r2SCAN0 gives BaSiF6 in R-3m a calculated VBM–CBM gap of 11.67 eV.
DFT (r2SCAN) predicts that tetragonal Re2ZrSi6 in I4/mmm has a calculated VBM–CBM gap of 0.00 eV.